Si impurity at the Σ5 (310)[001] symmetric tilt grain boundary in face-centered cubic Cu, 0.81 nm² per solute atom | DFT (r2SCAN) (remark: this method missed its lab check) | segregation energy at the most stable site, relative to a substitutional site in bulk Cu (negative = favorable segregation): -0.35 eV